First-principles data

| crystal | system | method | remark | s-channel spin population in the atom's projector augmented-wave sphere [electrons] | np↑ − np↓ within the atomic PAW sphere [electrons] | d component of the site-projected spin magnetisation (PAW sphere) [electrons] |
|---|---|---|---|---|---|---|
| low-density a-InGaZnO₄ (ρ = 5.24 g/cm³) | In atom (neighbours O at 2.02, 2.06, 2.15, 2.15 and 2.34 Å; nearest metal Ga at 3.11 Å; 4.47 Å from the defect) at an O vacancy (charge +1; the missing O was bonded to 1 Ga and 3 Zn; nearest metals Ga at 1.8 Å, Zn at 2.5 Å, Zn at 2.5 Å, Zn at 2.7 Å and Zn at 3.7 Å) | r²SCAN | a learned potential made the glass; this form is never the stable one in HSE06 | 0.002 | 0.002 | 0.001 |